Simulation summary

| Formula | System | Functional | Remark | Quadrupole coupling eQVzz/h of ⁷³Ge [MHz] | Field-gradient asymmetry η | Net spin on the atom (in its Voronoi cell) [electrons] |
|---|---|---|---|---|---|---|
| hexagonal GeO2 | complex of silicon on the germanium site and yttrium on the germanium site, charge 0, spin 1/2, about C1 symmetry, nucleus: Ge with 4 O at 1.73 to 1.74 Å, 4.42 Å from the atom with the most spin | HSE06 hybrid DFT | a lower, rearranged state exists | 8.01 | 0.75 | 0.000 |